Computed values

Calculations on an O atom (bonded to 2 In and 1 Ga at 1.84 to 2.15 Å) in amorphous phase of In-Ga-Zn-O with 2:1:1 cation stoichiometry (pristine structure from quench run 3) with HSE06 on r2SCAN geometries (remark: such values missed their lab check; a learned potential made the glass) yield a ¹⁷O quadrupole coupling C_Q (eQV_zz/h) of 6.05 MHz.
With LAK on r2SCAN geometries, we obtain for an O atom (bonded to 3 In and 1 Ga; 2.79 Å from the defect) at interstitial H (charge -1; as H on metal; nearest metals In at 1.8 Å, In at 1.9 Å, Ga at 2.8 Å, Ga at 3.0 Å and Ga at 3.7 Å) in amorphous In-Ga-O with In:Ga = 3:1 (remark: such values missed their lab check; a learned potential made the glass; usually not the lowest form at this charge) a ¹⁷O quadrupole coupling C_Q (eQV_zz/h) of 2.02 MHz.
Calculations on an O atom (bonded to 2 Ga and 1 Zn; 3.45 Å from the defect) at interstitial H (charge -1; as H on metal; nearest metals Zn at 1.6 Å, Ga at 1.9 Å, Zn at 2.7 Å, Zn at 3.0 Å and Zn at 3.6 Å) in am-InGaZnO4 with LAK on r2SCAN geometries (remark: such values missed their lab check; a learned potential made the glass; usually not the lowest form at this charge) yield a ¹⁷O quadrupole coupling C_Q (eQV_zz/h) of 3.45 MHz.
With HSE06 on r2SCAN geometries, we obtain for an O atom (bonded to 2 In and 2 Ga; 2.98 Å from the defect) at an O vacancy (charge 0; the missing O was bonded to 2 In and 2 Ga; nearest metals Ga at 1.5 Å, Ga at 1.7 Å, In at 2.3 Å, In at 2.4 Å and Ga at 3.4 Å) in amorphous phase of In-Ga-Zn-O with 4:1:1 cation stoichiometry (remark: such values missed their lab check; a learned potential made the glass; the structure isn't a minimum in HSE06) a ¹⁷O quadrupole coupling C_Q (eQV_zz/h) of -2.24 MHz.
Calculations on an O atom (bonded to 3 In and 1 Ga at 1.83 to 2.49 Å) in amorphous phase of In-Ga-Zn-O with 2:2:1 cation stoichiometry (pristine structure from quench run 8) with r2SCAN with semicore states (remark: such values missed their lab check; a learned potential made the glass; the sign means little, as η is near 1) yield a ¹⁷O quadrupole coupling C_Q (eQV_zz/h) of -2.76 MHz.
Calculations on an O atom (bonded to 2 In and 2 Ga; 3.14 Å from the defect) at interstitial H (charge +1; as a hydroxyl; nearest metals Ga at 2.5 Å, Ga at 2.6 Å, In at 2.7 Å, In at 3.0 Å and In at 3.0 Å) in amorphous In-Ga-O with In:Ga = 1:1 with r²SCAN (remark: such values missed their lab check; a learned potential made the glass) yield a ¹⁷O quadrupole coupling C_Q (eQV_zz/h) of 2.43 MHz and an EFG asymmetry parameter η of 0.72.
With LAK on r2SCAN geometries, we obtain for an O atom (bonded to 3 In at 2.05 to 2.26 Å) in amorphous In-Zn-O with In:Zn = 2:1 (pristine structure from quench run 2) (remark: such values missed their lab check; a learned potential made the glass) a ¹⁷O quadrupole coupling C_Q (eQV_zz/h) of 4.38 MHz.
With r²SCAN, we obtain for an O atom (bonded to 1 Ga and 3 Zn; 3.73 Å from the defect) at interstitial H (charge -1; as H on metal; nearest metals Zn at 1.7 Å, Zn at 1.8 Å, Ga at 2.5 Å, Zn at 3.1 Å and Ga at 3.3 Å) in amorphous Ga-Zn-O with Ga:Zn = 1:1 (remark: such values missed their lab check; a learned potential made the glass; usually not the lowest form at this charge) a ¹⁷O quadrupole coupling C_Q (eQV_zz/h) of 2.76 MHz and an EFG asymmetry parameter η of 0.75.